{"compound": "body-centered cubic Ta(110)/cubic Ge(110) stack", "method": "r²SCAN+rVV10 with HSE06 band edges", "remark": "this method failed a lab check: a barrier's change between two metals on one substrate", "electron barrier [eV]": 0.558, "hole barrier [eV]": 0.113, "experiment": "Ta on Ge: Schottky barrier for electrons = 0.552 eV (n-type, sputtered, no nitrogen)"}